Calculated properties

ferroelectric orthorhombic zirconia, S-on-O substitution, site 4a, local environment Zr: 3, O: 1, mean bond length at the site 2.23 Å; DFT-HSE06 (remark: this charge state isn't settled); closest sulfur–zirconium distance, charge state -2: 2.41 Å; sulfur displacement from the lattice site in the -2 charge state: 0.40 Å; closest sulfur–zirconium distance, charge state -4: 2.41 Å; sulfur displacement from the lattice site in the -4 charge state: 0.25 Å